Calculated properties

Compound  System  Method  Remark  Core-level C 1s binding-energy shift (relative to C bonded to 2 O and C in gaseous tBuCOOH) [eV]
α-cristobalite SiO2(101) with 4.9 single silanols per nm²  C atom (in a molecule with no bond to the surface; bonded to 2 O and C) of intact adsorbed tBuCOOH, coverage 0.61 per nm²  PBEsol ΔSCF on r²SCAN+rVV10 geometries  not checked against measurements  0.07